According to DFT (r2SCAN), Ca2LaAsO6 (P21/c) has a hole effective mass (harmonic mean over directions) of 1.909 m₀.
According to r²SCAN+D3(BJ), C14H10N4 (No. 2) (remark: doubtful) has a hole effective mass (harmonic mean over directions) of 2.631 m₀.
According to HLE16, LuBiC3N6 (No. 146) (-2% equibiaxial strain in (0001)) (remark: doubtful) has a hole effective mass (harmonic mean over directions) of 2.588 m₀.
According to GAM, C7H10O5 (No. 1) (remark: doubtful) has a hole effective mass (harmonic mean over directions) of 6.961 m₀.
At the DFT (r2SCAN) level, Ba2AlGeP (No. 11) shows a hole effective mass (harmonic mean over directions) of 0.249 m₀, a Voigt–Reuss–Hill shear modulus of 15.28 GPa, an E_Hill of 39.38 GPa, an isotropic Poisson ratio (VRH) of 0.288 and an isotropic aggregate VP of 3.546 km s⁻¹.
According to SCAN, AgCuAl2S4 (No. 121) (+1% equibiaxial strain in (001)) has a hole effective mass (harmonic mean over directions) of 0.738 m₀.
According to DFT (r2SCAN), Bi2YInO6 (No. 7) (+1.2% equibiaxial strain in (001)) (remark: doubtful) has a hole effective mass (harmonic mean over directions) of 2.006 m₀.
According to DFT-PBEsol, KSnAs (No. 186) (-2% equibiaxial strain in (10-10)) has a hole effective mass (harmonic mean over directions) of 0.299 m₀, an elastic strain energy of 4.425 meV atom⁻¹ and an average in-plane normal stress (+ tensile, − compressive) of -1.162 GPa.
According to DFT (r2SCAN), Hg2Mg3Se3Te2 (No. 8) (remark: doubtful) has a hole effective mass (harmonic mean over directions) of 0.499 m₀.
At the rMGGAC level, RbCuC2 (No. 131) (remark: doubtful) shows a hole effective mass (harmonic mean over directions) of 1.179 m₀.
At the r²SCAN+D3(BJ) level, Hf2PtS2Se4 (No. 8) (+1% uniaxial deformation along [001]) (remark: doubtful) shows a hole effective mass (harmonic mean over directions) of 0.420 m₀.
At the DFT (r2SCAN) level, Pt4P2O9 (No. 62) shows a hole effective mass (harmonic mean over directions) of 1.628 m₀.
According to PBEsol+SOC, La2Si2O7 (No. 12) (remark: doubtful) has a hole effective mass (harmonic mean over directions) of 1.272 m₀.
According to DFT-PBEsol, CdPb3Se2Te2 (R3m) has a hole effective mass (harmonic mean over directions) of 0.275 m₀.
According to revTPSS, SeOCl2 (No. 29) (remark: doubtful) has a hole effective mass (harmonic mean over directions) of 2.835 m₀.
According to DFT-PBEsol, Sr2HfTiO6 (No. 87) (remark: doubtful) has a hole effective mass (harmonic mean over directions) of 1.842 m₀.